Computed values

Zn6PtO8 (Fm-3m), (100) surface by r²SCAN -> surface energy 0.97 J m⁻²
KHgPdAlS4 (I-4, No. 82) by HSE06 -> theoretical minimum direct band gap 2.50 eV, theoretical band gap with SOC 2.26 eV, mass per unit volume 4.64 g/cc, decomposition energy (negative if stable) 114 meV/atom
Mg2SiO4 (Fd-3m) by G0W0 from r²SCAN -> theoretical E_g^dir (G0W0+SOC) 8.66 eV, smallest vertical gap minus band gap by single-shot GW including spin-orbit effects 0.02 eV
CaSn2N2 (R-3m, No. 166), (0001) slab by r²SCAN+rVV10 -> surface energy 0.16 J m⁻²
CuAsTe (Pnma, No. 62), (312) slab by r²SCAN+rVV10 -> surface energy 0.54 J m⁻²
LaGa6 (C2/m, No. 12) by r²SCAN -> theoretical band gap E_g 0.00 eV
Sc2ZrS4 (I4/mmm) by r²SCAN -> E_f -2.05 eV/atom
CaPbTe2 (I41/amd), (100) surface by r²SCAN+rVV10 -> ionization potential (IP) 4.79 eV